First-principles data

rev-vdW-DF2 predicts that CH₃CC adsorption on Si-terminated MnP-type RhSi(011), axes ordered b < a < c has a closest C(ads)–Si(surf) contact of 1.79 Å, a closest C(ads)–Rh(surf) contact of 2.14 Å, a d_max(C-C) within the adsorbate of 1.49 Å and a C–H bond distance in the adsorbate of 1.10 Å.
transition-state theory on rev-vdW-DF2//r2SCAN+rVV10 gives the reaction [C4H9S]* + AlCl3 → Cl* + [C4H9S]AlCl2* at a full inhibitor layer of butanethiol (bound by BuSH → C4H9S* + ½ H2; 5.7 per nm²), less one molecule per cell, on clean (0001) surface of ruthenium (in-plane cell area 1.57 nm², pressure of the gas 10 Pa) (remark: not checked against measurements; a higher saddle may lie on the way; an unconfirmed saddle; the product can fall back, so it assumes a further step that takes 1 s; the separated products may be too high; with estimated vibrations) a log10 of the site-normalized net reaction rate in s⁻¹ at 150 °C, with competing channels neglected of -7.9, a log10 of the site-normalized net reaction rate in s⁻¹ at 250 °C, with competing channels neglected of -6.4 and a log10 of the site-normalized net reaction rate in s⁻¹ at 350 °C, with competing channels neglected of -5.4.
r2SCAN+rVV10 predicts that the 8-formula-unit anatase TiO₂ cell containing 1 substitutional Ga_Ti and 1 interstitial H_i (space group P1, fully optimized lattice, most stable atomic arrangement found, axes referred to ideal anatase with a ≤ b) (remark: this method missed its lab check) has an a-axis soft-mode frequency of 152 cm-1, a frequency of the soft mode polarized along b of 149 cm-1, a soft-mode frequency (E ∥ c) of 315 cm-1, a relative weight of the soft mode in the phonon part of the permittivity (E ∥ a) of 0.16, a fractional soft-mode contribution to ε_ion along b of 0.18 and a relative contribution of the soft mode to the lattice dielectric constant along c of 0.20.
harmonic transition-state theory on RPBE//rev-vdW-DF2 predicts that the reaction Al(C2H5)F* → AlF* + C2H5* on Al/Ni-terminated NiAl(110) (remark: the saddle has no imaginary mode on a rigid slab) has a log10 k_fwd (s⁻¹) at 200 °C of 1.6, a log10 k_fwd (s⁻¹) at 300 °C of 3.5, a log10 k_fwd (s⁻¹) at 400 °C of 4.8 and a log10 of the reverse reaction rate per site in s⁻¹ at unit coverages and 300 °C of 9.5.
r2SCAN+rVV10 gives the reaction C5H5* + H* → CpH (ligand's removal by adsorbed hydrogen; following CpH → C5H5* + H*) on clean molybdenum (110) surface (slab model with a 1.12 nm² lateral cell) (remark: not checked against measurements) a forward activation energy of 1.00 eV, a reverse activation energy from the adsorbed products of 0.20 eV and an energetic span of the reaction path, desorption included (largest rise from any state to a later one) of 3.57 eV.
ωB97M-V/C-PCM//B3LYP-D4 with no outer waters gives the aqueous half-reaction [PtCl2(OH)2(H2O)2] + 2 H⁺ + 2 e⁻ ⇌ [PtCl2(H2O)2] + 2 H2O (remark: the same calculation in ωB97M-V/SMD missed its lab check) a standard-state reduction potential referenced to SHE of 1.26 V.
r2SCAN+rVV10 with HSE06 band edges gives an interstitial magnesium atom in wurtzite CdSe (atoms exchanged with reservoirs of the pure elements) (remark: a lower state may be missing; not checked against measurements) a formation energy with the Fermi level at midgap of -1.00 eV and a defect charge state q (E_F at midgap) of 2 e.
r2SCAN+rVV10//rev-vdW-DF2 predicts that hfac ligand loss on Rh(111) (RhO(hfac)* → RhO* + hfac*) (hfac: hexafluoroacetylacetonate) (remark: the same calculation in rev-vdW-DF2 missed its lab check; the slab's lower magnetic state isn't used) has an E_a from the adsorbed reactant of 0.73 eV.
LAK on r2SCAN geometries predicts that an O atom (bonded to 2 In, 1 Ga and 1 Zn; 3.16 Å from the defect) at interstitial H (charge -1; as H on metal; nearest metals In at 1.7 Å, Zn at 1.9 Å, Ga at 2.3 Å, Ga at 2.9 Å and In at 3.3 Å) in amorphous In-Ga-Zn oxide (In:Ga:Zn = 1:3:2) (remark: such values missed their lab check; a learned potential made the glass; usually not the lowest form at this charge) has a nuclear quadrupole coupling constant C_Q of ¹⁷O of 1.65 MHz.
r2SCAN predicts that an interstitial boron atom in RhAl (Pm-3m) (most favorable position, B surrounded by 2 Rh and 4 Al atoms) has a minimum B-Rh distance of 1.85 Å, a minimum B-Al distance of 2.20 Å and a distance from B to the nearest ideal Rh lattice site of 1.49 Å.
PBEsol ΔSCF on HSE06+D3(BJ) geometries predicts that an O atom (bonded to 2 Al at 1.71 to 1.75 Å with an angle of 133°; 6.0 Å into the amorphous Al2O3 from the interface) in a stack of monolayer WSe₂ capped with amorphous Al₂O₃ (remark: atoms' shifts narrowly missed their lab check; one small model of the interface) has an O 1s XPS peak shift towards higher binding energy from the average position inside the amorphous Al₂O₃ of -1.43 eV, an initial-state component of the oxygen 1s chemical shift from the mean peak position inside the amorphous Al₂O₃ of -1.19 eV and a final-state part of the O 1s CLS (vs. a-Al₂O₃ interior mean) of -0.24 eV.
r2SCAN + T-matrix and Boltzmann transport gives As on N's site in β-Si3N4 (P63/m) (6h N site, neutral, As relaxed off the site, 1e20 defects/cm³) (remark: this method missed its lab check; this method makes the pure crystal's conductivity far too high) an average phonon-defect scattering rate at 2 THz due to the mass difference only of 0.81 ns⁻¹, an average phonon-defect scattering rate at 3 THz due to the mass difference only of 11 ns⁻¹, an average phonon-defect scattering rate at 4 THz due to the mass difference only of 77 ns⁻¹, an average phonon-defect scattering rate at 6 THz due to the mass difference only of 110 ns⁻¹, an average phonon-defect scattering rate at 8 THz due to the mass difference only of 74 ns⁻¹ and an average phonon-defect scattering rate at 12 THz due to the mass difference only of 58 ns⁻¹.